Simulation summary

With LAK on r2SCAN geometries, we obtain for a Ga atom (bonded to 4 O; 3.32 Å from the defect) at an O vacancy (charge 0; the missing O was bonded to 1 In, 1 Ga and 1 Zn; nearest metals Ga at 1.5 Å, In at 1.6 Å, Zn at 2.2 Å, Ga at 3.3 Å and Ga at 3.6 Å) in amorphous mixed oxide of indium, gallium and zinc in the atomic proportions 1:4:1 (remark: such values missed their lab check; a learned potential made the glass) a quadrupole coupling C_Q of ⁷¹Ga of 19.3 MHz. With PBE0-D3(BJ) on r2SCAN+rVV10 geometries, we obtain for the reaction B-N + HBr → B-Br + H-N of one molecule with one B-N bond in non-crystalline SiBCN with 8 atom % H (represented by Si<sub>28</sub>B<sub>24</sub>N<sub>54</sub>C<sub>8</sub>H<sub>10</sub>) (single site chosen for low TS energy: bond length 1.46 Å, attacked B bound to 2 N and 1 C, leaving N bound to 1 B and 2 Si at 109° and 114° to the reacting bond) (remark: the glass is a bond-switching model; this glass's gap and easiest reactions may be those of defects) a calculated gap of the cell at Γ (before the molecule comes) of 4.09 eV. Calculations on an O atom (bonded to 1 In and 2 Ga; 3.16 Å from the defect) at an O vacancy holding one H (charge -1; as H on metal; the missing O was bonded to 3 Ga; nearest metals Ga at 1.9 Å, Ga at 2.1 Å, Ga at 2.2 Å, Ga at 3.2 Å and Ga at 3.3 Å) in a-InGaO (In:Ga = 1:5) with LAK on r2SCAN geometries (remark: such values missed their lab check; a learned potential made the glass; metals trap two of the electrons, and in HSE06 such forms are almost never as stable as charge +1) yield a quadrupole coupling C_Q of ¹⁷O of 4.41 MHz. With r2SCAN+rVV10, we obtain for the added Co atom (originally bonded to 4 Cl) carrying 1 hfac (the surface has 1 Cl fewer) on CoCl<sub>2</sub> (10-14) with one CoCl<sub>2</sub> unit added (surface unit cell of 1.49 nm²) a Bader charge of the Co atom of 1.28 e, a total Bader charge of the ligands of -0.73 e, an outward displacement of the Co atom of 0.53 Å, a length of the Co atom's shortest bond to the surface of 2.21 Å and a number of the Co atom's remaining bonds to the surface of 2.